{"compound": "CCl3F3Si", "space_group": "C2/m, #12", "system": "at 6 GPa", "method": "PET-MAD-S 1.6+D3(BJ) (machine-learned potential)", "remark": "without LO-TO splitting", "top zone-centre optical mode [1/cm]": 1185}
{"compound": "Y2Pt3Pd3", "space_group": "Pmmm, #47", "method": "SevenNet-l3i5 (machine-learned potential)", "V/N [A^3/atom]": 18}